Rb$_{4}$NiSi$_{2}$O$_{7}$ [P$\bar{1}$] was studied in r2SCAN, where its total magnetic moment per atom equals 0.14 Bohr magnetons per atom.

Sr2ZrRuO6 [Pmm2] was studied in PBEsol (remark: doubtful: the run may have ended in a false, metastable or unconverged electronic or spin state), where its total magnetic moment per atom equals 0.00 Bohr magnetons per atom.

Sr$_{2}$RuBiO$_{6}$ (strontium ruthenium bismuth oxide) [Fm$\bar{3}$m] was studied in AM05 (remark: not the ground state), where its total magnetic moment per atom equals 0.30 Bohr magnetons per atom.

Zn$_{2}$Cr$_{3}$SbO$_{8}$ [C2/m] was studied in PBE+U, where its total magnetic moment per atom equals 0.21 Bohr magnetons per atom.

RbFeSi$_{3}$O$_{8}$ [C2] was studied in r2SCAN, where its total magnetic moment per atom equals 0.00 Bohr magnetons per atom.

Within PW91, HfVN2 [P4/mmm] is found to have a total magnetic moment per atom of 0.35 Bohr magnetons per atom.

MnPtTe$_{2}$ (manganese platinum telluride) [P$\bar{3}$m1] (+1.5% [11$\bar{2}$0] uniaxial strain) was studied in PBE, where its total magnetic moment per atom equals 0.00 Bohr magnetons per atom.

Li$_{2}$Mn$_{2}$B$_{2}$O$_{7}$ [P2$_{1}$/m] was studied in PBE+U, where its total magnetic moment per atom equals 0.61 Bohr magnetons per atom.

LiVNBr [P$\bar{6}$m2] (at 4 GPa) was studied in r2SCAN, where its total magnetic moment per atom equals 0.25 Bohr magnetons per atom.

LiLaVO$_{4}$ (lithium lanthanum vanadium oxide) [P4/nmm] (FM state) was studied in PBEsol+U (remark: doubtful: it relaxed to a cell whose proportions differ from the given one's by over 8%), where its total magnetic moment per atom equals 0.14 Bohr magnetons per atom.

Pt4CoAl3 [P3m1] was studied in LDA (VWN), where its total magnetic moment per atom equals 0.12 Bohr magnetons per atom.

Within mBJ, MnGeO$_{3}$ (manganese metagermanate) [R3c] (remark: not the ground state) is found to have a total magnetic moment per atom of 1.00 Bohr magnetons per atom.